We ran r²SCAN on substitutional Ca solute on the Os site at the (0001) deformation fault (I2) in Os in #194 (remark: this method missed its lab check; the reference site may not be converged) and found that its change in fault energy per 1% of sites, estimated for a dilute random solid solution is -61.4 mJ/m².
We ran r2SCAN (VASP) on Si on Au's site at the coherent twin boundary on (111) in Au in Fm-3m (remark: this method missed its lab check) and found that its change in fault energy per 1% of sites, estimated for a dilute random solid solution is -1.4 mJ/m².